Calculations on the B primary knock-on atom (PKA) in BN in F-43m (117 eV PKA bonded to 4 N, 184-atom supercell, 0 K, recoil along [0.27 -0.77 1], 48° from the direction to a bonded neighbor, impact parameter 0.6 Å relative to the B atom 2.5 Å ahead, single trajectory) with r²SCAN molecular dynamics yield a residual B vacancy count of 1, a residual N vacancy count of 0.00, a final count of defect atoms (interstitials + shifted atoms + antisites) of 1, a like-atom replacement count of 2 and a final PKA displacement of 6.6 angstrom.